DFT results

Hf2GaN (space group R3m), (11-20) surface, 4.8 Å film by HSE (remark: doubtful: it includes the strain energy of another functional's geometry) => γ_surf 2.00 J/m²